DFT results

With DFT (PBE), we obtain for hexagonal close-packed osmium (+1% equibiaxial strain in (11$\bar{2}$0)) a lowest q = 0 optical phonon frequency ν$_{opt}$ (minus sign if imaginary) of 156.3 1/cm.

With DFT (PBEsol), we obtain for tetragonal CLYC (P4/mmm, No. 123) (P4/mmm site ordering, fraction of unlike pairs = 33%) an energy relative to the Fm$\bar{3}$m ordering of 71.49 meV atom⁻¹.

Calculations on tetragonal cerium manganese iron silicide (Ce$_4$MnFe$_3$Si$_4$) (P$\bar{4}$m2, No. 115) with DFT (PBEsol) yield a volumetric mass density of 7.053 g/cm3, an avg. NN distance r$_{NN}$ of 2.503 Å, a unit-cell parameter a of 4.022 Å, a unit cell dimension c of 13.03 Å and an average Ce-site bond length (first coordination sphere) of 2.927 Å.

With r2SCAN meta-GGA, we obtain for MoReTe4 (P-6m2) (remark: doubtful: it includes the strain energy of another functional's geometry) an E$_{form}$ of 0.0 eV per atom.